Simulation summary

Formula	Symmetry	System	Theory	Remark	Calculated E<sub>gap</sub> [eV]
WSiO<sub>4</sub>	Pmm2	ordered Pmm2 structure with 40% unlike-atom pairs	MVS	-	0.00
Ca<sub>2</sub>Cu<sub>2</sub>ZnO<sub>2</sub>S<sub>2</sub>	I4/mmm	-	HSE06	-	2.18
H<sub>4</sub>MnO<sub>2</sub>Cl<sub>2</sub>	C2/m	-1.5% [001] uniaxial strain	LDA+U	not the ground state	3.66
Ni<sub>8</sub>CuAu<sub>3</sub>	P-6m2	at a pressure of 6 GPa	GAM	-	0.00